{"formula": "self-diffusion along the Σ9 (221)[1-10] symmetric tilt GB in fcc Au", "xc": "GGA-PBEsol", "remark": "the same calculation in r2SCAN missed its lab check", "Em^vac along [1-10] for Au [eV]": 0.30, "Em^vac along [11-4] for Au [eV]": 0.36, "Au SIA migration energy along [1-10] [eV]": 0.43, "Au SIA migration energy along [11-4] [eV]": 0.45}